DFT results

## OH/H-terminated Si(100)-(2×1) (one of each per dimer, all OH on the same side of the dimer row), reaction O-H* + AlCl3 → O-AlCl2* + HCl (first ligand exchange), in-plane supercell area of 1.18 nm²
r2SCAN+rVV10 results
Δμ_z per cell at the TS relative to the surface before reaction (z along the outward normal): -0.98 e Å
Hirshfeld charge Q_Hirsh (reacting H, TS): 0.08 e
Hirshfeld charge Q_Hirsh (reacting Al, TS): 0.42 e
Hirshfeld charge Q_Hirsh (reacting Cl, TS): -0.24 e
Δμ_z per cell (z outward, surface after the step minus surface before, any gaseous product removed): -0.59 e Å

## bare, siloxane-bridged (0001) surface of α-quartz SiO2, reaction BCl3 → BCl2* + Cl* (dissociative adsorption), in-plane supercell area of 1.44 nm²
r2SCAN+rVV10 results
Δμ_z per cell at the TS relative to the surface before reaction (z along the outward normal): -0.15 e Å

## (2×1)-reconstructed Si0.5Ge0.5(100) surface with each dimer atom terminated by one hydrogen atom, etch step (*Ge)(*GeH)(*Si)Si(OH) + H2O(g) + H2O(g) → (*GeH)(*Si)Si(OH)2 + *GeH + H2O(g) (H2O breaking the Si-Ge back bond, with a second H2O as the proton's relay), target Si bound before the step to O at 1.66 Å, another Si at 2.36 Å and two Ge neighbours at 2.40 and 2.47 Å, 2.40 Å bond severed, in-plane cell area 1.22 nm²
r2SCAN+rVV10 results
remark: one random arrangement of the alloy
transition-state shift in the cell's outward dipole moment, referenced to the surface before the step: 0.20 e Å
net charge on the reacting Ge atom at the transition state from Hirshfeld population analysis: -0.06 e
net charge on the reacting Si atom at the transition state from Hirshfeld population analysis: 0.29 e
outward surface dipole change per cell from before to after the step, with any gas-phase product removed: -0.02 e Å

## (111)-oriented germanium in which every top surface atom carries one H atom, etch step (*Ge)SiI3 + HF(g) + H2O(g) → *GeH + H2O(g) + SiI3F(g) (HF breaking the last Si-Ge back bond, with H2O as the proton's relay), simulation cell of 1.25 nm²
r2SCAN+rVV10 results
outward surface dipole change per cell from before to after the step, with any gas-phase product removed: 0.15 e Å

## β-Si3N4(0001) with 6.0 × 10¹⁴ F/cm² and 6.0 × 10¹⁴ NH/cm², etch step (*N)2(*NH)SiF + CHF3(g) → (*N)2SiF2···*NH(CHF2) (CHF3 adding across the Si-N back bond (to *NH)), simulation cell of 1.50 nm²
r2SCAN+rVV10 results
transition-state shift in the cell's outward dipole moment, referenced to the surface before the step: 0.09 e Å
out-of-plane dipole change per cell with the reaction products still adsorbed (relative to the surface before reaction, positive outwards): -0.24 e Å